Simulation summary

[LAK on r²SCAN geometries] InGaZnO₄ (amorphous, low density, 5.53 g/cm³), Ga atom (bonded to 5 O; 2.65 Å from the defect) at an O vacancy holding two H (charge +2; as one H on metal and a hydroxyl; the missing O was bonded to 1 Ga and 2 Zn; nearest metals Ga at 2.1 Å, Zn at 2.2 Å, Zn at 2.5 Å, Zn at 3.3 Å and Ga at 3.9 Å) (remark: such values missed their lab check; a learned potential made the glass): quadrupole coupling C_Q of ⁷¹Ga = 17.3 MHz